According to r²SCAN, BaPd₂Cd [Pmmn, orthorhombic] has a crystal density of 7.507 g/cm3, an avg. NN distance rNN of 2.839 angstrom, an a-axis lattice constant of 4.635 angstrom, a cell parameter along the b axis of 7.399 angstrom, a c lattice constant of 5.966 angstrom and a mean bond length between the Cd site and its 6 nearest neighbours of 2.739 angstrom.

At the r²SCAN level, TaRuGe [P6̄m2, hexagonal] shows a crystal density of 12.87 g/cm3, an avg. NN distance rNN of 2.595 angstrom, an a-axis lattice constant of 4.266 angstrom, a c lattice constant of 2.903 angstrom and a mean bond length between the Ta site and its 14 nearest neighbours of 2.865 angstrom.